DFT results

| Compound | Space group | Theory | Result |
|---|---|---|---|
| Ga8Al2AsPSb8 | Cm, monoclinic | PET-OMat-S (machine-learned potential) | G_VRH 29.21 GPa; modulus of elasticity (Hill average) 72.80 GPa; maximum zone-centre phonon frequency ω_max of the modelled cell 321.8 cm^-1; ΔH_mix relative to Ga4AlAsSb4 (R3m) and Ga4AlPSb4 (R3m) -0.578 meV/atom; ν_VRH 0.246; empirically predicted hardness HV 4.410 GPa |
| Cd2ZnS2Te | Imm2, orthorhombic | PBEsol | G_VRH 19.43 GPa; modulus of elasticity (Hill average) 52.36 GPa; ν_VRH 0.347; longitudinal sound velocity vl (polycrystalline) 3.996 km/s; transverse wave speed cT in a polycrystalline solid 1.933 km/s |
| Mg2Hf2Pt4Sb3As | C2, monoclinic | PET-OMAD-S (machine-learned potential) | G_VRH 43.01 GPa; modulus of elasticity (Hill average) 114.5 GPa; maximum zone-centre phonon frequency ω_max of the modelled cell 257.6 cm^-1; ΔH_mix relative to MgHfPt2Sb2 (I-42d) and MgHfPt2As2 (I-42d) 8.508 meV/atom; ν_VRH 0.331; longitudinal sound velocity vl (polycrystalline) 3.936 km/s |
| La3Y2Au3 | Immm, orthorhombic | PET-OMAD-S (machine-learned potential) | G_VRH 13.12 GPa; modulus of elasticity (Hill average) 36.60 GPa; ν_VRH 0.395; longitudinal sound velocity vl (polycrystalline) 2.890 km/s; transverse wave speed cT in a polycrystalline solid 1.204 km/s; Debye temperature derived from elastic moduli 134.8 K |
| Li2AgAsS4 | I-42m, tetragonal | MACE-MPA-0+D3(BJ) (machine-learned potential) | G_VRH 11.97 GPa; modulus of elasticity (Hill average) 32.45 GPa; elastic tensor component C11 56.82 GPa; elastic tensor component C12 39.88 GPa; elastic tensor component C13 32.41 GPa; elastic tensor component C33 35.35 GPa |
| ordered Ba0.5Ca0.5F | R-3m, rhombohedral | PBEsol | G_VRH 17.83 GPa; modulus of elasticity (Hill average) 46.71 GPa; elastic tensor component C11 65.67 GPa; elastic tensor component C12 29.40 GPa; elastic tensor component C13 27.20 GPa; elastic tensor component C33 70.12 GPa |
| Ti8Pd2CoCu | C2/m, monoclinic | EAM (force field) | G_VRH 29.89 GPa; modulus of elasticity (Hill average) 83.16 GPa; maximum zone-centre phonon frequency ω_max of the modelled cell 285.9 cm^-1; ν_VRH 0.391; longitudinal sound velocity vl (polycrystalline) 5.265 km/s; transverse wave speed cT in a polycrystalline solid 2.227 km/s |
| LaY4 | R-3m, rhombohedral | MACE-MPA-0 (machine-learned potential) | G_VRH 20.59 GPa; modulus of elasticity (Hill average) 52.50 GPa; elastic tensor component C11 74.30 GPa; elastic tensor component C12 23.79 GPa; elastic tensor component C13 19.02 GPa; elastic tensor component C33 78.16 GPa |
| NaAg2Bi3ZrS8 | C2/m, monoclinic | MACE-MPA-0 (machine-learned potential) | G_VRH 14.94 GPa; modulus of elasticity (Hill average) 40.27 GPa; maximum zone-centre phonon frequency ω_max of the modelled cell 274.9 cm^-1; ΔH_mix relative to Ag3Bi3ZrS8 (R-3m) and Na3Bi3ZrS8 (R-3m) 2.324 meV/atom; ν_VRH 0.348; longitudinal sound velocity vl (polycrystalline) 3.404 km/s |
| SrMg2Zn2O5 | C2/m, monoclinic | MACE-MPA-0 (machine-learned potential) | G_VRH 37.37 GPa; modulus of elasticity (Hill average) 99.13 GPa; maximum zone-centre phonon frequency ω_max of the modelled cell 555.2 cm^-1; ν_VRH 0.326; longitudinal sound velocity vl (polycrystalline) 5.447 km/s; transverse wave speed cT in a polycrystalline solid 2.766 km/s |
| Ta2Mo | P4/mmm | MACE-MPA-0 (machine-learned potential) | G_VRH 63.56 GPa; modulus of elasticity (Hill average) 175.6 GPa; elastic tensor component C11 394.1 GPa; elastic tensor component C12 174.6 GPa; elastic tensor component C13 175.0 GPa; elastic tensor component C33 386.0 GPa |
| Ti2Rh3Cu | P-3m1, trigonal | PET-OMat-S (machine-learned potential) | G_VRH 47.51 GPa; modulus of elasticity (Hill average) 131.3 GPa; elastic tensor component C11 282.4 GPa; elastic tensor component C12 155.5 GPa; elastic tensor component C13 123.2 GPa; elastic tensor component C33 295.9 GPa |
| BaIn2Po4 | I422, tetragonal | PBEsol | G_VRH 13.19 GPa; modulus of elasticity (Hill average) 33.32 GPa; elastic tensor component C11 33.46 GPa; elastic tensor component C12 16.62 GPa; elastic tensor component C13 15.99 GPa; elastic tensor component C33 49.32 GPa |
| BeCd3Se4 | P-43m, cubic | PBEsol | G_VRH 20.39 GPa; modulus of elasticity (Hill average) 54.75 GPa; elastic tensor component C11 74.82 GPa; elastic tensor component C12 49.42 GPa; elastic tensor component C44 28.01 GPa; ν_VRH 0.342 |
| Sc8SnGe3N2 | Amm2, orthorhombic | PET-MAD-S 1.6 (machine-learned potential) | G_VRH 61.12 GPa; modulus of elasticity (Hill average) 151.2 GPa; maximum zone-centre phonon frequency ω_max of the modelled cell 586.1 cm^-1; ΔH_mix relative to Sc4Sn2N (I4/mmm) and Sc4Ge2N (I4/mmm) 12.33 meV/atom; ν_VRH 0.237; longitudinal sound velocity vl (polycrystalline) 6.213 km/s |
| BaAuSn | P63/mmc | MACE-MPA-0 (machine-learned potential) | G_VRH 16.47 GPa; modulus of elasticity (Hill average) 42.39 GPa; elastic tensor component C11 66.71 GPa; elastic tensor component C12 34.59 GPa; elastic tensor component C13 21.80 GPa; elastic tensor component C33 33.78 GPa |